1. substitutional defect C_S in an unsupported 1T-ZrS2 sheet one monolayer thick: r2SCAN+rVV10 (remark: the same atoms are lower as another defect; such values missed their lab check) trap level Et − Ev (2+/0) 0.55 eV, trap depth Ec − Et (2+/0) 0.98 eV, charge-state transition energy E(+2/0) on the absolute vacuum scale -6.25 eV, trap level Et − Ev (0/2-) 0.95 eV, trap depth Ec − Et (0/2-) 0.59 eV, charge-state transition energy E(0/-2) on the absolute vacuum scale -5.85 eV
2. interstitial O in amorphous In-Ga oxide (In:Ga = 2:1), at a site where it rests at charge 0 as a peroxide ion, with O bonded to Ga at 1.86 Å, In at 2.17 Å, and O bonded to In at 2.22 Å, In at 2.52 Å: r²SCAN (remark: a learned potential made the glass; not checked against measurements, and a related check on crystals missed; one site in one model; includes a lasting rearrangement of the glass) trap level Et − Ev (0/2-) 0.54 eV
3. zinc blende SiC, O incorporated on the C sublattice (O_C): r2SCAN with HSE06 band edges trap level Et − Ev (2+/+) 1.93 eV, trap depth Ec − Et (2+/+) 0.30 eV
4. Cl adatom defect in free-standing monolayer InSe: r2SCAN+rVV10 (remark: such values missed their lab check) trap level Et − Ev (+/0) 1.16 eV, trap depth Ec − Et (+/0) 0.91 eV, charge-state transition energy E(+1/0) on the absolute vacuum scale -5.11 eV
5. monoclinic HfO2, pair made of N incorporated on the O sublattice and a vacancy on the O sublattice (N_O–V_O), in its lowest form at each charge: DD-r2SCAN (remark: not checked against measurements) trap level Et − Ev (+/0) 4.47 eV, dε(+1/0)/dP, referenced to the VBM -1 meV/GPa, pressure coefficient of EC − ε(+1/0) 9 meV/GPa
6. baddeleyite (ZrO2), Co incorporated on the Zr sublattice (Co_Zr): HSE06 (remark: less sure for a partly filled d or f shell; the host's gap may be too narrow; this method missed its lab check) trap level Et − Ev (2+/-) 0.96 eV, trap depth Ec − Et (2+/-) 4.31 eV, trap level Et − Ev (-/2-) 2.08 eV, trap depth Ec − Et (-/2-) 3.19 eV
7. anatase (TiO2), Ru interstitial (Ru_i): HSE06 (remark: a lower state may be missing; less sure for a partly filled d or f shell; the host's gap is unsure; the guest may have taken a host atom's site; this method missed its lab check) trap level Et − Ev (5+/4+) 1.67 eV, trap depth Ec − Et (5+/4+) 2.01 eV, trap level Et − Ev (4+/3+) 2.14 eV, trap depth Ec − Et (4+/3+) 1.54 eV
8. wurtzite CdSe (P63mc), Ru on Cd's site: HSE06 (remark: spin-orbit coupling matters here, and is left out; less sure for a partly filled d or f shell; a charge may not be stable) trap level Et − Ev (2+/+) 0.43 eV, trap depth Ec − Et (2+/+) 1.15 eV, trap level Et − Ev (+/0) 0.65 eV, trap depth Ec − Et (+/0) 0.94 eV
9. extra Al atom in H-free amorphous silicon oxycarbide with 9% C, mean over cells' lowest sites: HSE06 on r2SCAN geometries (remark: not checked against measurements; the glass is a bond-switching model) trap level Et − Ev (3+/+) 1.90 eV, trap level Et − Ev (+/0) 3.51 eV
10. 2H-WS2 (P63/mmc), Pb on W's site: HSE06 (remark: spin-orbit coupling matters here, and is left out) trap level Et − Ev (-/2-) 1.07 eV, trap depth Ec − Et (-/2-) 0.52 eV
11. an adatom of Ag on free-standing monolayer 2H-MoS2: dielectric-dependent range-separated hybrid r2SCAN (remark: such values missed their lab check) trap level Et − Ev (+/0) 1.57 eV, trap depth Ec − Et (+/0) 1.18 eV, charge-state transition energy E(+1/0) on the absolute vacuum scale -5.09 eV, trap level Et − Ev (0/-) 2.77 eV, trap depth Ec − Et (0/-) -0.01 eV, charge-state transition energy E(0/-1) on the absolute vacuum scale -3.89 eV
12. MgO (Fm-3m), F on O's site next to interstitial H, in its lowest form at each charge: HSE06 (remark: the pair may not be bound; not checked against measurements) trap level Et − Ev (2+/0) 3.72 eV, dε(+2/0)/dP, referenced to the VBM 9 meV/GPa, pressure coefficient of EC − ε(+2/0) 56 meV/GPa
13. Au_ad on free-standing puckered single-layer SnSe: r2SCAN+rVV10+SOC (remark: one charge is never the lowest in HSE06 (negative U); such values missed their lab check) trap level Et − Ev (+/0) 0.89 eV, trap depth Ec − Et (+/0) 0.41 eV, charge-state transition energy E(+1/0) on the absolute vacuum scale -3.75 eV, trap level Et − Ev (0/-) 0.74 eV, trap depth Ec − Et (0/-) 0.56 eV, charge-state transition energy E(0/-1) on the absolute vacuum scale -3.90 eV
14. ferroelectric LiNbO3, C interstitial (C_i): HSE06 (remark: a lower state may be missing; the host's gap is unsure; this method missed its lab check) trap level Et − Ev (3+/2+) 3.94 eV, trap depth Ec − Et (3+/2+) 1.29 eV, trap level Et − Ev (2+/0) 4.04 eV, trap depth Ec − Et (2+/0) 1.19 eV
15. complex of two neighboring same-plane S vacancies in a suspended monolayer of puckered GeS: r2SCAN+rVV10 (remark: the same atoms are lower as another defect; such values missed their lab check) trap level Et − Ev (+/0) 0.51 eV, trap depth Ec − Et (+/0) 1.47 eV, charge-state transition energy E(+1/0) on the absolute vacuum scale -4.83 eV, trap level Et − Ev (0/-) 1.55 eV, trap depth Ec − Et (0/-) 0.43 eV, charge-state transition energy E(0/-1) on the absolute vacuum scale -3.79 eV
16. InGaZnO4 (#10), Fe incorporated on the Ga sublattice (Fe_Ga), with its cations ordered, in its lowest form at each charge: DD-r2SCAN (remark: not checked against measurements) trap level Et − Ev (+/0) 0.87 eV, dε(+1/0)/dP, referenced to the VBM 5 meV/GPa, pressure coefficient of EC − ε(+1/0) 18 meV/GPa
17. InAl7N8 (#8), Au incorporated on the Al sublattice (Au_Al), an ordered alloy, on the 4b site with 4 N neighbours at a mean 1.90 Å: G0W0@r2SCAN + r2SCAN relaxation energies (remark: spin-orbit coupling matters here, and is left out; less sure for a partly filled d or f shell; a lower state may be missing; the host's gap may be too narrow; not converged with the cell's size; not checked against measurements) trap level Et − Ev (0/-) 1.97 eV
18. wurtzite AlN (#186), antisite N on the Al sublattice (N_Al), net spin 1 μB at charge +1 and 0 μB at charge 0: HSE06 trap level Et − Ev (+/0) 2.24 eV, trap depth Ec − Et (+/0) 3.36 eV
19. LiNbO3-type LiTaO3, Mo incorporated on the Li sublattice (Mo_Li): G0W0@r2SCAN + r2SCAN relaxation energies (remark: less sure for a partly filled d or f shell; an unsure finite-size correction; the host's gap is unsure; not converged with the cell's size; not checked against measurements) trap level Et − Ev (5+/4+) 2.49 eV
20. N_Se in freestanding 1L WSe2 (2H phase, biaxial strain ε = −2%): r2SCAN+rVV10+SOC (remark: such values missed their lab check) trap level Et − Ev (0/-) 0.41 eV, trap depth Ec − Et (0/-) 1.01 eV, charge-state transition energy E(0/-1) on the absolute vacuum scale -4.61 eV
21. zinc-blende GaP (F-43m), Mn on Ga's site, in its lowest form at each charge: DD-r2SCAN (remark: not checked against measurements) trap level Et − Ev (0/-) 0.34 eV, dε(0/-1)/dP, referenced to the VBM 9 meV/GPa, pressure coefficient of EC − ε(0/-1) -27 meV/GPa; vs measured: GaP (F-43m): defect level above the valence band 400 meV (for Mn, acceptor, Ga site)
22. Cu2O (Pn-3m), interstitial Si: r2SCAN with HSE06 band edges (remark: a lower state may be missing; spin-orbit coupling matters here, and is left out; the carriers probably lie mostly on the host's atoms) trap level Et − Ev (0/-) 1.48 eV, trap depth Ec − Et (0/-) 0.56 eV
23. extra Mg atom in porous organosilicate dielectric (SiCOH) with 2 CH3 : 3 Si, mean over cells' lowest sites: HSE06 on r2SCAN geometries (remark: not checked against measurements; the glass is a bond-switching model) trap level Et − Ev (2+/0) 3.95 eV
24. nitrogen atom replacing selenium in a free-standing 2H-MoSe2 monolayer: rev-vdW-DF2 (remark: such values missed their lab check) trap level Et − Ev (+/0) -0.16 eV, trap depth Ec − Et (+/0) 1.65 eV, charge-state transition energy E(+1/0) on the absolute vacuum scale -5.69 eV, trap level Et − Ev (0/-) 0.71 eV, trap depth Ec − Et (0/-) 0.78 eV, charge-state transition energy E(0/-1) on the absolute vacuum scale -4.82 eV
25. rutile GeO2, Cl interstitial (Cl_i): DD-RSH-CAM (remark: a lower state may be missing; the host's gap may be too wide; this method missed its lab check) trap level Et − Ev (+/-) 4.43 eV, trap depth Ec − Et (+/-) 0.80 eV
26. alpha-Al2O3, Pd incorporated on the Al sublattice (Pd_Al), in its lowest form at each charge: DD-r2SCAN (remark: not checked against measurements) trap level Et − Ev (+/0) 3.76 eV, dε(+1/0)/dP, referenced to the VBM 14 meV/GPa, pressure coefficient of EC − ε(+1/0) 37 meV/GPa
27. O_i in a-In-Ga-Zn-O (In:Ga:Zn = 2:1:2), at a site where it rests at charge 0 as a peroxide ion, with O bonded to Ga at 1.98 Å, In at 2.24 Å, and O bonded to Zn at 1.95 Å, Zn at 1.99 Å: HSE06 (relaxed in HSE06) (remark: a learned potential made the glass; not checked against measurements, and a related check on crystals missed; one site in one model) trap level Et − Ev (0/2-) 1.39 eV
28. Ge4Se3S (#2), As interstitial (As_i), an ordered alloy: HSE06 (remark: a lower state may be missing; this method missed its lab check) trap level Et − Ev (+/-) 0.27 eV, trap depth Ec − Et (+/-) 1.20 eV
29. BN (#216), Mo interstitial (Mo_i): DD-RSH-CAM (remark: a lower state may be missing; not converged with the cell's size; less sure for a partly filled d or f shell; a charge may not be stable; this method missed its lab check) trap level Et − Ev (2+/+) 2.09 eV, trap depth Ec − Et (2+/+) 4.45 eV
30. MgAl2O4 spinel (Fd-3m), As on O's site: DD-RSH-CAM (remark: the host's gap may be too wide; this method missed its lab check) trap level Et − Ev (3+/+) 4.04 eV, trap depth Ec − Et (3+/+) 5.20 eV, trap level Et − Ev (+/0) 4.97 eV, trap depth Ec − Et (+/0) 4.26 eV, trap level Et − Ev (0/-) 5.61 eV, trap depth Ec − Et (0/-) 3.63 eV
31. substitutional defect F_S in an unsupported 1T-SnS2 sheet one monolayer thick: rev-vdW-DF2 (remark: depends on the cell's size; a carrier spreads over the cell; such values missed their lab check) trap level Et − Ev (+/0) 1.09 eV, trap depth Ec − Et (+/0) 0.39 eV, charge-state transition energy E(+1/0) on the absolute vacuum scale -5.85 eV
32. rhombohedral Sb2Te3 (R-3m), Mg on Sb's site: HSE06 + a hydrogenic model with r2SCAN's band mass (remark: an unsure finite-size correction; spin-orbit coupling matters here, and is left out; this method missed its lab check) trap level Et − Ev (0/-) 0.00 eV, trap depth Ec − Et (0/-) 0.43 eV